First-principles data

crystal & system & method & result \\
\hline
gaseous Zr(OMe)4(CO)⁻ & doublet, anion of: carbonyltetramethoxozirconium & ωB97X-D3(BJ) & carbonyl ligand Hirshfeld spin population 0.71 \\
gaseous IrCp(CO)(SMe2)⁺ & doublet, cation of: carbonyl(cyclopentadienyl)(dimethyl sulfide)iridium & ωB97X-D3(BJ) & carbonyl ligand Hirshfeld spin population 0.10; Hirshfeld spin population on the dimethyl sulfide ligand 0.08 \\
gaseous CoCp(CO)(PH3)⁻ & doublet, anion of: carbonyl(cyclopentadienyl)(phosphine)cobalt & ωB97X-D3(BJ) & carbonyl ligand Hirshfeld spin population -0.27; Hirshfeld spin population of the coordinated phosphine -0.03 \\
gaseous RhCp(CO)(N2)⁺ & doublet, cation of: carbonyl(cyclopentadienyl)(dinitrogen)rhodium & ωB97X-D3(BJ) & carbonyl ligand Hirshfeld spin population 0.06; Hirshfeld spin population on the dinitrogen ligand 0.04 \\
gaseous RhCp(CO)(NMe3)⁻ & doublet, anion of: carbonyl(cyclopentadienyl)(trimethylamine)rhodium & ωB97X-D3(BJ) & carbonyl ligand Hirshfeld spin population 0.00; Hirshfeld spin population on the trimethylamine ligand 0.08 \\
gaseous RhCp(CO)(PF3)⁻ & doublet, anion of: carbonyl(cyclopentadienyl)(trifluorophosphine)rhodium & ωB97X-D3(BJ) & carbonyl ligand Hirshfeld spin population 0.17; Hirshfeld spin population on the trifluorophosphine ligand 0.10 \\
gaseous Mo(EtCp)(CO)(NO)⁻ & doublet, anion of: carbonyl(ethylcyclopentadienyl)(nitrosyl)molybdenum & ωB97X-D3(BJ) & carbonyl ligand Hirshfeld spin population 0.02; Hirshfeld spin population on the nitrosyl ligand -0.10 \\
gaseous RhCp(CO)(PH3)⁻ & doublet, anion of: carbonyl(cyclopentadienyl)(phosphine)rhodium & ωB97X-D3(BJ) & carbonyl ligand Hirshfeld spin population 0.15; Hirshfeld spin population of the coordinated phosphine 0.12 \\